DFT results

| formula | case | method | remark | result |
|---|---|---|---|---|
| Ge at a Σ3(110) twist GB in bcc Mo | one segregated atom for every 0.84 nm² of boundary | r2SCAN meta-GGA | this method missed its lab check | solute binding energy at the most stable site relative to a substitutional site in bulk Mo, negative if bound -0.19 eV |
| interfacial Sb in the Mo(110)/Ti-TiN(111) coincidence interface (Ti-terminated TiN) | solute on the most open Mo site, one per 0.98 nm², 14:13 cell match, 0.8° rotation, TiN strain 0.2% and -2.7% | r2SCAN meta-GGA | not checked against measurements; an idealized interface, with no sites tried inside the TiN | segregation energy ΔE$_{seg}$ from a bulk Mo substitutional site (negative if bound) -0.90 eV |